Calculations on cubic Li₂MgGa [Fm3̄m] with DFT-PBEsol yield an electronic density of states near the Fermi level (within about 0.2 eV) of 0.302 states/eV per atom, an average Fermi velocity of 9.518 10⁵ m/s, a polycrystalline shear modulus in the Voigt-Reuss-Hill approximation of 23.40 GPa, a Hill Young's modulus EH of 57.28 GPa, a second-order elastic constant C11 of 45.20 GPa and a second-order elastic constant C12 of 29.31 GPa.